First-principles data

The (110) surface of Ti4RhAg [P4/mmm] (4.2 Å film) was studied in optB88-vdW (remark: doubtful: it includes the strain energy of another functional's geometry), where its E_surf equals 2.14 J/m2.